Simulation summary

gas-phase reaction GaH2(OMe) → GaH + MeOH | transition-state theory on CCSD(T)//PBE0-D3(BJ) (remark: not checked against measurements) | log10 k$_{uni}$ (s⁻¹) in the high-pressure limit at 200 °C: -12.2 | log10 k$_{uni}$ (s⁻¹) in the high-pressure limit at 300 °C: -7.7 | log10 k$_{uni}$ (s⁻¹) in the high-pressure limit at 400 °C: -4.5
wurtzite InN (P6$_3$mc), Sb$_\text{In}$, chemical potentials referenced to the elemental phases | rev-vdW-DF2 with HSE06 band edges (remark: an unsure finite-size correction; not checked against measurements) | defect formation energy with E$_F$ halfway between the VBM and CBM: -0.94 eV | favoured charge state with the Fermi energy at the middle of the band gap: 2 e
amorphous InGaZnO_x (In/Ga/Zn molar ratio 3/1/2), Zn atom (neighbours O at 2.05, 2.11, 2.18, 2.23 and 2.26 Å; H at 1.80 Å; nearest metal Zn at 2.86 Å; 1.77 Å from the defect) at an O vacancy holding one H (charge +1; as H on metal; the missing O was bonded to 2 In and 2 Zn; nearest metals Zn at 1.8 Å, In at 2.1 Å, In at 2.5 Å, Zn at 2.6 Å and In at 3.1 Å) | LAK ΔSCF on r2SCAN geometries (remark: not checked against measurements; a learned potential made the glass; without the cell's charged background, about 0.2 eV higher per unit of positive charge) | ΔE$_B$(Zn 2p) with respect to the pristine-film Zn average: 0.33 eV
the gas-phase ion-pair formation e⁻ + GaOI → GaO⁺ + I⁻ + e⁻ | CCSD(T)//ωB97X-D3(BJ) (remark: not checked against measurements) | thermodynamic threshold (T = 0 K): 9.68 eV
12.5% Si-substituted polar orthorhombic HfO$_2$ (Pca21) with layer-by-layer dopant filling of adjacent cation planes normal to a, zero external stress, Hf$_{28}$Si$_4$O$_{64}$ periodic cell, one domain, index 1 for the long axis and 3 for the polar axis, pointing along P relative to fluorite | DFT-LDA (remark: not checked against measurements) | e33: -1.36 C m⁻² | e31: -0.95 C m⁻² | e32: -1.27 C m⁻² | e15: -0.11 C m⁻² | e24: 0.85 C m⁻²
CH$_3$CO* dissociation to CH$_2$CO* + H* on CO/Ir(111) with 7.8 CO species/nm², periodic surface cell of 1.03 square nanometres | RPBE//rev-vdW-DF2 (remark: not checked against measurements; the layer rearranges into a higher form than its reference, and a lower one may exist) | reaction energy with each species adsorbed separately: 0.81 eV
IrSi (Pnma), free-standing 0.62 nm diameter [100] nanowire, 12 atoms per repeat, as Ir6Si6 | PBEsol on rescaled r2SCAN geometries (remark: functionals differ widely on its moments) | maximum magnetic moment per atomic site: 0.18 μ_B | minimum local magnetic moment (negative if antiparallel to the largest): 0.00 μ_B | net total of the atom-resolved magnetic moments (12-atom cell): 0.50 μ_B
the aqueous oxidation of the In-Sb bond of In(OH)2(H2O)-SbH2 (a cluster model of InSb) by H2O2, 3 further explicit waters, etchant at 1 mol/L, multistep oxidation | ωB97M-V/SMD//B3LYP-D4 (remark: this method missed its lab check; probably too high, as this functional overestimates saddles with a long O-O bond; includes the metal's uptake of water; the metal may hold too few waters) | electronic energy of the second transition state relative to the separated reactants (Sb-O forms, In-Sb breaks, O-O breaks and H transfer): 44.1 kJ/mol
clean α-Al$_2$O$_3$(0001), C atom (in CHO2; bonded to H and 2 O) of reacted HCOOH (split into CHO2 (on Al) and H (on O)), areal coverage of 0.73 per square nanometer | r2SCAN ΔSCF on r2SCAN+rVV10 geometries (remark: other products may be lower; less sure, as electrons probably drifted into a level that the hole pulls down) | C 1s core ionization energy (relative to the vacuum level of the surface with no adsorbate, calibrated using one experimental peak): 293.47 eV
formation of the Mo(O)H⁺/Cl⁻ ion pair in electron collisions with free Mo(O)HCl molecules | r2SCAN-D4//ωB97X-D3(BJ) (remark: not checked against measurements) | thermodynamic threshold (T = 0 K): 9.16 eV
zircon (ZrSiO$_4$), Mg interstitial migration, path: the lowest for long-range travel along one line, charge +2 | DFT (PBEsol) (remark: not checked against measurements) | ΔP$_{min}$, lowest principal value of the transition-state elastic dipole tensor less the orientational average of the ground-state one (P > 0 for expansion): -0.8 eV | middle eigenvalue of ΔP = P$_{saddle}$ − ⟨P$_{ground}$ state⟩, with ⟨ ⟩ the average over orientations (positive for lattice expansion): 2.2 eV | largest eigenvalue of ΔP$_{ij}$ = P$_{ij}$(saddle) − ⟨P$_{ij}$(ground state)⟩ averaged over orientations (positive for lattice expansion): 3.5 eV
clean Si(001)-(2×1) with one subsurface C atom just below the reaction site, reaction PH3(g) → PH2* + H* (dissociative adsorption) at the two atoms of one dimer (bare Si and bare Si), 2.36 nm² simulation cell | RPBE//r2SCAN+rVV10 (remark: r2SCAN+rVV10 missed its lab check on barriers) | transition state energy with respect to the isolated reactants: 0.02 eV | activation energy for the back reaction: 1.91 eV
2H-WS$_2$ (space group P63/mmc) with N replacing 2.08% of the S atoms (7.7×10²⁰ cm⁻³), ordered uncharged dopants in a bulk layered crystal, r2SCAN+rVV10-optimized lattice of the undoped material, spin-orbit effects ignored | LAK on r2SCAN+rVV10 geometries (remark: not checked against measurements; one dopant per cell can't show mixed charge states) | number of delocalised holes introduced per dopant: 1
rhombohedral MoS$_2$, Cr$_\text{Mo}$, chemical potentials referenced to the elemental phases | rev-vdW-DF2 with HSE06 band edges (remark: not checked against measurements) | defect formation energy with E$_F$ halfway between the VBM and CBM: 0.70 eV | favoured charge state with the Fermi energy at the middle of the band gap: 0.00 e
amorphous InGaZnO4 of low density (5.24 g/cm³), O atom (bonded to 3 In and 1 Zn; 3.75 Å from the defect) at interstitial H (charge -1; as a hydroxyl; nearest metals Zn at 2.3 Å, Zn at 2.6 Å, In at 2.9 Å, In at 3.0 Å and In at 3.3 Å) | HSE06 on r2SCAN geometries (remark: such values missed their lab check; a learned potential made the glass; metals trap two of the electrons, and in HSE06 such forms are almost never as stable as charge +1) | NQCC C_Q for ¹⁷O: 2.74 MHz
BN (F-43m), Ti migration by the interstitial mechanism, path: the lowest for long-range travel, charge +2 | DFT (r2SCAN) (remark: not checked against measurements) | migration barrier: 1.16 eV
gas-phase reaction MoH2Cp2 + Si(NH2)4 → MoH2(NHSi(NH2)3)Cp + CpH, second reactant: a molecular model of an amino group; surface modeled: silicon nitride | PBE0-D3(BJ)//ωB97X-D3(BJ) (remark: not checked against measurements; another of the model's groups binds in the highest saddle, which may lie too low) | singlet TS enthalpy relative to isolated reactants (T = 298 K): 156.7 kJ mol⁻¹
amorphous HfO$_2$ with 6.7 OH/nm², reaction O-H* + HfCp2Me2 → O-Hf(C5H5)2Me* + CH4 (HfCp2Me2 = bis(cyclopentadienyl)dimethylhafnium) at a full inhibitor layer of bis(dimethylamino)dimethylsilane (bound by SiMe2(NMe2)2 + H* → SiC4H12N* + C2H7N; 1.7 per nm²), less one molecule per cell,, 1.19 nm² periodic slab model | r2SCAN+rVV10 (remark: one patch of a glass that a learned potential made) | reacting H···C separation at the transition state: 1.36 Å | reacting Hf···O separation at the transition state: 2.69 Å | reacting O···H separation at the transition state: 1.27 Å | reacting Hf···C separation at the transition state: 2.47 Å
the gas-phase reaction AlH2(NEtMe) → AlH2(NHMe) + C2H4 | transition-state theory on ωB97M-V//PBE0-D3(BJ) (remark: not checked against measurements) | log10 k$_{uni}$ (s⁻¹) in the high-pressure limit at 200 °C: -21.3 | log10 k$_{uni}$ (s⁻¹) in the high-pressure limit at 300 °C: -15.2 | log10 k$_{uni}$ (s⁻¹) in the high-pressure limit at 400 °C: -10.9
NiLaSi$_2$ (Cmcm), r2SCAN-relaxed structure, c < a < b | DFT (r2SCAN) | mean Fermi velocity v$_F$: 5.83 ×10⁵ m/s
Ti(CH$_3$)Br$_3$* → TiBr$_3$* + CH$_3$* on Al-terminated Al$_3$Ti(110) | r2SCAN+rVV10//rev-vdW-DF2 (remark: this method puts whole depositions too far uphill; may include the slab's own magnetism; the program warned about an electronic state) | reaction energy with each species adsorbed separately: 0.22 eV
cyclo[C(CH3)(SiH3)CHCHCHCH] adsorbed on Sc/Si-terminated ScSi(010) (axes c < a < b) | detailed balance with unit sticking on optB88-vdW//rev-vdW-DF2 (remark: the same calculation in rev-vdW-DF2 missed its lab check on binding energies; the program warned about an electronic state) | log10 of the desorption rate constant in s⁻¹ at 200 °C: -4.9 | log10 of the desorption rate constant in s⁻¹ at 300 °C: -0.8 | log10 of the desorption rate constant in s⁻¹ at 400 °C: 2.0
gas-phase reaction ScCp2(OSiMe3) → ScCp2 + OSiMe3 | ωB97M-V//PBE0-D3(BJ) (remark: not checked against measurements; unsure, as CCSD(T) disagrees) | ΔH$_{diss}$(298 K) of the bond: 510.8 kJ mol⁻¹ | reaction Gibbs free energy at 298 K and 1 bar: 453 kJ mol⁻¹ | reaction Gibbs free energy at 500 K and 1 bar: 412 kJ mol⁻¹ | reaction Gibbs free energy at 700 K and 1 bar: 372 kJ mol⁻¹
amorphous SiO$_2$ with 4.1 OH groups/nm², O atom (in a molecule with no bond to the surface; bonded to C; one of 6 alike) of intact adsorbed Mo(CO)6, areal coverage of 0.69 per square nanometer | r2SCAN+rVV10 (remark: one small patch, and a learned potential made the glass; the surface is metastable, as it has a lower form) | r(O-C): 1.14 Å | height z (z = 0 at the top heavy atom of the adsorbate-free surface): 3.6 Å
the reaction HF* → F* + H* on Al/Co-terminated CoAl(110) | harmonic transition-state theory on optB88-vdW//rev-vdW-DF2 (remark: the same calculation in rev-vdW-DF2 missed its lab check on barriers) | log10(k$_1$/s⁻¹), forward step, T = 200 °C: 11.4 | log10(k$_1$/s⁻¹), forward step, T = 300 °C: 11.4 | log10(k$_1$/s⁻¹), forward step, T = 400 °C: 11.5 | base-10 logarithm of the per-site reverse rate constant in s⁻¹ at 300 °C and unit coverages: 0.0 | log10 of the reactive uptake coefficient per gas-surface collision at T = 300 °C: -0.4
half-Heusler PdMgSb, monocrystalline, zero surface specularity, mean over crystallographic orientations | r2SCAN + spin-orbit coupling + a Boltzmann size-effect model (remark: not checked against measurements; its bulk resistivity comes from a calculation that missed its lab check) | electrical resistivity as a 5 nm thin film at 295 K: 22.3 μΩ·cm | electrical resistivity as a 10 nm thin film at 295 K: 16.7 μΩ·cm | electrical resistivity as a 20 nm thin film at 295 K: 13.7 μΩ·cm | electrical resistivity as a 50 nm thin film at 295 K: 12.0 μΩ·cm
bare Cu(111) following fluorine adsorption, 13.7 × 10¹⁴ cm⁻² F added, removal of one surface atom as CuF2(g), in-plane supercell area: 0.66 nm2 | r2SCAN+rVV10 (remark: not checked against measurements; a rebuilt layer, which a real surface needn't reach; an upper bound) | energy cost of removal at the easiest site found, with any ligands abstracted from the surface: 3.66 eV
Cl substituting for Ni at the coincidence interface of NiAl(110) with Si-terminated 3C-SiC(111), one solute atom per 1.16 nm², matched at 10:14 surface cells, rotated by 10.9°, SiC strained by 1.4% and -0.6% | DFT (PBEsol) (remark: the same calculation in r2SCAN missed its lab check; an idealized interface, with no sites tried inside the SiC) | Rice-Wang change in work of separation per solute atom, solute on the NiAl fracture surface (negative if embrittling): -2.12 eV
a-AlN, one He atom, at the TS in the bottleneck ring (4 Al, 4 N) of one supercell, centered 1.69 Å from the nearest atom of the undistorted network, nearest contact 1.82 Å (He–Al) | r2SCAN+rVV10 (remark: a learned potential made the glass) | Bader atomic charge Q(He): -0.10 e | displacement of the most displaced atom of the amorphous host: 0.16 Å | glass strain energy: 0.26 eV
the reaction TaBr5* + H* → TaBr4* + HBr* on Si-terminated TaSi2(10-12) | rev-vdW-DF2 (remark: the barrier may be far too high, as the path may not begin at the reactant's lowest pose) | transition-state Ta–Br bond length for the bond being broken: 4.09 Å | length of the forming Br-H bond in the transition state: 1.62 Å | magnitude of the imaginary vibrational wavenumber at the saddle point, slab kept rigid: 125 cm⁻¹ | transition-state net Bader charge of the adsorbate: -0.73 e | ΔE$_{ZPE}$‡ for the forward reaction: -0.09 eV
tetragonal P42/nmc ZrO$_2$ with Mg substituting 3.12% of the cation sites and charge-compensating vacancies on 1.56% of the O sites, Zr$_{31}$MgO$_{63}$ SQS supercell, one configuration, matched to the polar phase's (111) plane at -1% biaxial strain, own lowest-energy orientation | HSE06 on r2SCAN+rVV10 geometries (remark: not checked against measurements) | calculated energy gap (counting any defect levels): 5.64 eV
adsorbed Co cluster of size n = 3 on Si(111) whose top Si atoms each carry one H, lowest-energy configuration found, surface reaction allowed | DFT (PBEsol) (remark: the same calculation in r2SCAN+rVV10 missed its lab check; an atom lies within the surface; includes the cost of raising sunken adatoms to the surface; it reacts with the surface, and a lower structure may well be missing) | energy released per atom when isolated adatoms aggregate into the cluster (positive if exothermic): 0.38 eV